Q: What does v2-sregTM give for VMnIrRh (space group #47) (+4.5% biaxial strain in the (001) plane) (remark: doubtful)?
A: The density of states within about 0.2 eV of the Fermi level is 0.898 states/eV per atom, the mean Fermi velocity is 3.771 10⁵ m/s, the spin polarisation near the Fermi level is -28.83 % and the largest spin moment on one atom is 2.594 μB.

Q: What does HSE give for PdSi (palladium monosilicide) (space group #221) (at 3 GPa)?
A: The density of states within about 0.2 eV of the Fermi level is 0.263 states/eV per atom and the mean Fermi velocity is 11.21 10⁵ m/s.